hexagonal VB2 (10-12)/B1 MgO (100) stack | r2SCAN+rVV10 | d_min (film–substrate): 2.02 angstrom | interface dipole Δ: 1.28 eV
tetragonal SrTiN2 (001)/cubic Ge (100) stack | r2SCAN+rVV10 | d_min (film–substrate): 1.98 angstrom | interface dipole Δ: -3.22 eV
glaserite-type K3Na(SeO4)2 in P-3m1 | r2SCAN+rVV10 | r2SCAN+rVV10 work of adhesion Wad with Ag(001): 0.44 J m-2 | excess energy per unit area of the interface with silver (001) at the r²SCAN+rVV10 level: 1.29 J m-2 | adhesion-to-cohesion ratio for contact with silver (001) at the r²SCAN-rVV10 level: 0.17
rhombohedral La4Ti3O12 (0001)/hexagonal MoS2 (0001) stack | r2SCAN+rVV10 | work of separation W_sep: 0.501 J m-2 | d_min (film–substrate): 3.18 angstrom | interface dipole Δ: -0.351 eV